{"formula": "Pb2ZnSn3S6", "sg": "C2/m", "xc": "SevenNet-l3i5 (machine-learned potential)", "formation energy [eV per atom]": -0.5}
{"formula": "Ag2Li2SrP2", "sg": "R-3m, rhombohedral", "xc": "MACE-MPA-0 (machine-learned potential)", "volume [Å³ per atom]": 19}
{"formula": "Ti2CoIn", "sg": "F-43m", "xc": "PBEsol", "magnetic moment [μB per atom]": 0.5}
{"formula": "RbK4AuP2", "sg": "R-3m, rhombohedral", "xc": "PBEsol", "volume [Å³ per atom]": 30}
{"formula": "Lu2CuAl3", "sg": "Cm, monoclinic", "xc": "r2SCAN", "formation energy [eV per atom]": -0.5}
{"formula": "ZrVP", "sg": "P-62m, hexagonal", "xc": "rMS-RPBEl", "remark": "doubtful", "formation energy [eV per atom]": -1.1}
{"formula": "Al2BP3", "sg": "P3m1, trigonal", "xc": "evGW0@r2SCAN", "computed band gap [eV]": 2.0}
{"formula": "InAlPSb", "sg": "Pmc21, orthorhombic", "xc": "PBEsol", "bulk modulus [GPa]": 60}
{"formula": "CsRbO2Cl", "sg": "Cm, monoclinic", "xc": "WC", "remark": "doubtful: it includes the strain energy of another functional's geometry", "formation energy [eV per atom]": -1.3}
{"formula": "ScAlTa2O8", "sg": "Cmmm", "xc": "r2SCAN", "remark": "doubtful", "electron effective mass [electron masses]": 1.09}
{"formula": "Ag2RhCu", "sg": "P4mm, tetragonal", "xc": "HSE06", "computed band gap [eV]": 0.0}
{"formula": "Rb2HfCl2Br4", "sg": "C2/m", "xc": "r2SCAN", "remark": "without LO-TO splitting", "highest zone-center phonon [cm⁻¹]": 296}